Computed values

Crystal & Space group & Case & observed & Method & Result \\
\hline
rhombohedral AlF$_3$ & - & under 10 GPa pressure & AlF3 (R-3c) at ambient pressure: band gap 11.0 eV (approximate value) & DFT-LDA & calculated band gap E$_g$ 8.8 eV \\
PtNa$_2$H$_4$ & #139 & - & - & DFT (PBEsol) & calculated min. direct gap 2.091 eV \\
3C-SiC & F-43m & +2% uniaxial strain along [110] & unstrained SiC (cubic, F-43m): smallest direct gap 6.0 eV (300 K) & WC & calculated min. direct gap 4.302 eV \\
LiMgPdCd & F-43m & - & - & DFT (PBEsol) & elastic tensor component C$_{44}$ 52.87 GPa; Poisson's ratio (Voigt–Reuss–Hill average) 0.340 \\